Crystal & Space group & Theory & Result \\
\hline
Ca2INiO6 & P21/c & r2SCAN+U & N_3d(EF) of Ca in states/(eV·Ca atom) 0.006; N_3d(EF) of Ni in states/(eV·Ni atom) 0.051; N_5p(EF) of I in states/(eV·I atom) 0.001; N_2p(EF) of O in states/(eV·O atom) 0.084 \\
In2LaSr3 & Pmc21 & r²SCAN & N_4d(EF) of Sr in states/(eV·Sr atom) 0.71; N_5d(EF) of La in states/(eV·La atom) 1.12; N_4f(EF) of La in states/(eV·La atom) 0.12; N_5s(EF) of In in states/(eV·In atom) 0.025; N_5p(EF) of In in states/(eV·In atom) 1.41 \\
BaGe2MgZn & I-4m2 & r²SCAN & N_5d(EF) of Ba in states/(eV·Ba atom) 0.23; N_3d(EF) of Zn in states/(eV·Zn atom) 0.006; N_4s(EF) of Ge in states/(eV·Ge atom) 0.022; N_4p(EF) of Ge in states/(eV·Ge atom) 0.19 \\
Cs3Ag2Br6 & I4/mmm & r2SCAN+rVV10 & N_4d(EF) of Ag in states/(eV·Ag atom) 0.24; N_4p(EF) of Br in states/(eV·Br atom) 0.16 \\
GeNb2 & I4/mmm & r²SCAN & N_4d(EF) of Nb in states/(eV·Nb atom) 0.63; N_4s(EF) of Ge in states/(eV·Ge atom) 0.011; N_4p(EF) of Ge in states/(eV·Ge atom) 0.14 \\
C2HfTa & P4/mmm & r²SCAN & N_5d(EF) of Hf in states/(eV·Hf atom) 0.26; N_5d(EF) of Ta in states/(eV·Ta atom) 0.43; N_2p(EF) of C in states/(eV·C atom) 0.14 \\
Sc4SnGeC & Cmcm & r²SCAN & N_3d(EF) of Sc in states/(eV·Sc atom) 0.10; N_5s(EF) of Sn in states/(eV·Sn atom) 0.002; N_5p(EF) of Sn in states/(eV·Sn atom) 0.033; N_4s(EF) of Ge in states/(eV·Ge atom) 0.002; N_4p(EF) of Ge in states/(eV·Ge atom) 0.035; N_2p(EF) of C in states/(eV·C atom) 0.009 \\
As12CaRh4 & Im-3 & r²SCAN & N_3d(EF) of Ca in states/(eV·Ca atom) 0.22; N_4d(EF) of Rh in states/(eV·Rh atom) 0.55; N_4s(EF) of As in states/(eV·As atom) 0.097; N_4p(EF) of As in states/(eV·As atom) 0.25 \\
C4Ca3Ni & C2/m & r²SCAN & N_3d(EF) of Ca in states/(eV·Ca atom) 0.45; N_3d(EF) of Ni in states/(eV·Ni atom) 0.14; N_2p(EF) of C in states/(eV·C atom) 0.29 \\
Al12GaMg16 & R3m & r²SCAN & N_4s(EF) of Ga in states/(eV·Ga atom) 0.13; N_4p(EF) of Ga in states/(eV·Ga atom) 0.41; N_3p(EF) of Al in states/(eV·Al atom) 0.32 \\
Ti6InC & R-3 & r²SCAN & N_3d(EF) of Ti in states/(eV·Ti atom) 0.82; N_5s(EF) of In in states/(eV·In atom) 0.006; N_5p(EF) of In in states/(eV·In atom) 0.10; N_2p(EF) of C in states/(eV·C atom) 0.10 \\
Cu2Au7Al2 & C2/m & r²SCAN & N_3d(EF) of Cu in states/(eV·Cu atom) 0.098; N_5d(EF) of Au in states/(eV·Au atom) 0.088; N_3p(EF) of Al in states/(eV·Al atom) 0.40 \\
InPd4Sr & F-43m & r²SCAN & N_4d(EF) of Sr in states/(eV·Sr atom) 0.16; N_4d(EF) of Pd in states/(eV·Pd atom) 0.49; N_5s(EF) of In in states/(eV·In atom) 0.080; N_5p(EF) of In in states/(eV·In atom) 0.16 \\
B6C3Pa2Sc & P6/mmm & r²SCAN & N_6d(EF) of Pa in states/(eV·Pa atom) 0.27; N_5f(EF) of Pa in states/(eV·Pa atom) 1.69; N_3d(EF) of Sc in states/(eV·Sc atom) 0.66; N_2p(EF) of B in states/(eV·B atom) 0.098; N_2p(EF) of C in states/(eV·C atom) 0.12 \\
Sr3Tl5 & Cmcm & r²SCAN & N_4d(EF) of Sr in states/(eV·Sr atom) 0.41; N_6s(EF) of Tl in states/(eV·Tl atom) 0.043; N_6p(EF) of Tl in states/(eV·Tl atom) 0.47 \\
La5O2Zn2 & Ima2 & r2SCAN+rVV10 & N_5d(EF) of La in states/(eV·La atom) 0.70; N_4f(EF) of La in states/(eV·La atom) 0.081; N_3d(EF) of Zn in states/(eV·Zn atom) 0.010; N_2p(EF) of O in states/(eV·O atom) 0.024 \\
Mn3Ni12Si & P4/mmm & r²SCAN & N_3d(EF) of Mn in states/(eV·Mn atom) 0.19; N_3d(EF) of Ni in states/(eV·Ni atom) 0.53; N_3p(EF) of Si in states/(eV·Si atom) 0.25 \\
MgRu2Sn & P4/mmm & r²SCAN & N_4d(EF) of Ru in states/(eV·Ru atom) 1.59; N_5s(EF) of Sn in states/(eV·Sn atom) 0.018; N_5p(EF) of Sn in states/(eV·Sn atom) 0.17 \\
Ag6F12Sc & R-3 & r²SCAN & N_4d(EF) of Ag in states/(eV·Ag atom) 0.74; N_3d(EF) of Sc in states/(eV·Sc atom) 0.023; N_2p(EF) of F in states/(eV·F atom) 0.16 \\
InMg8Pt2 & C2/m & r²SCAN & N_5d(EF) of Pt in states/(eV·Pt atom) 0.12; N_5s(EF) of In in states/(eV·In atom) 0.051; N_5p(EF) of In in states/(eV·In atom) 0.66 \\
Ca2IrSi & R3m & r2SCAN+rVV10 & N_3d(EF) of Ca in states/(eV·Ca atom) 0.44; N_5d(EF) of Ir in states/(eV·Ir atom) 0.58; N_3p(EF) of Si in states/(eV·Si atom) 0.72 \\
AuBa4Sb2 & R-3m & r2SCAN+rVV10 & N_5d(EF) of Ba in states/(eV·Ba atom) 0.80; N_5d(EF) of Au in states/(eV·Au atom) 0.016; N_5s(EF) of Sb in states/(eV·Sb atom) 0.069; N_5p(EF) of Sb in states/(eV·Sb atom) 0.073 \\
Au2Bi4Sr & Cmmm & r2SCAN+rVV10 & N_4d(EF) of Sr in states/(eV·Sr atom) 0.35; N_5d(EF) of Au in states/(eV·Au atom) 0.087; N_6s(EF) of Bi in states/(eV·Bi atom) 0.021; N_6p(EF) of Bi in states/(eV·Bi atom) 0.43 \\
Au2Y3Zn3 & Cmcm & r²SCAN & N_4d(EF) of Y in states/(eV·Y atom) 1.21; N_5d(EF) of Au in states/(eV·Au atom) 0.065; N_3d(EF) of Zn in states/(eV·Zn atom) 0.011 \\
Pu2C3-type C3La2 & - & r²SCAN & N_5d(EF) of La in states/(eV·La atom) 0.57; N_4f(EF) of La in states/(eV·La atom) 0.12; N_2p(EF) of C in states/(eV·C atom) 0.25 \\
AgBaInPt & R3m & r²SCAN & N_5d(EF) of Ba in states/(eV·Ba atom) 0.44; N_5d(EF) of Pt in states/(eV·Pt atom) 0.26; N_4d(EF) of Ag in states/(eV·Ag atom) 0.050; N_5s(EF) of In in states/(eV·In atom) 0.057; N_5p(EF) of In in states/(eV·In atom) 0.84 \\
Co2PPd & Cmcm & r²SCAN & N_3d(EF) of Co in states/(eV·Co atom) 0.63; N_4d(EF) of Pd in states/(eV·Pd atom) 0.19; N_3p(EF) of P in states/(eV·P atom) 0.18 \\
Ga4Mg5Sn & P4/mmm & r²SCAN & N_4s(EF) of Ga in states/(eV·Ga atom) 0.10; N_4p(EF) of Ga in states/(eV·Ga atom) 0.43; N_5s(EF) of Sn in states/(eV·Sn atom) 0.086; N_5p(EF) of Sn in states/(eV·Sn atom) 0.38 \\
TaMo3Ga2C2 & P3m1 & r²SCAN & N_5d(EF) of Ta in states/(eV·Ta atom) 0.73; N_4d(EF) of Mo in states/(eV·Mo atom) 0.89; N_4s(EF) of Ga in states/(eV·Ga atom) 0.072; N_4p(EF) of Ga in states/(eV·Ga atom) 0.19; N_2p(EF) of C in states/(eV·C atom) 0.12 \\
B4Co4Zr & P42/n & r²SCAN & N_4d(EF) of Zr in states/(eV·Zr atom) 0.27; N_3d(EF) of Co in states/(eV·Co atom) 0.30; N_2p(EF) of B in states/(eV·B atom) 0.093 \\
BaIn4La & F-43m & r²SCAN & N_5d(EF) of Ba in states/(eV·Ba atom) 0.52; N_5d(EF) of La in states/(eV·La atom) 0.81; N_4f(EF) of La in states/(eV·La atom) 0.10; N_5s(EF) of In in states/(eV·In atom) 0.044; N_5p(EF) of In in states/(eV·In atom) 0.29 \\
La2NiCu3As4 & P-4m2 & r²SCAN & N_5d(EF) of La in states/(eV·La atom) 0.19; N_4f(EF) of La in states/(eV·La atom) 0.089; N_3d(EF) of Ni in states/(eV·Ni atom) 0.52; N_3d(EF) of Cu in states/(eV·Cu atom) 0.10; N_4s(EF) of As in states/(eV·As atom) 0.025; N_4p(EF) of As in states/(eV·As atom) 0.28 \\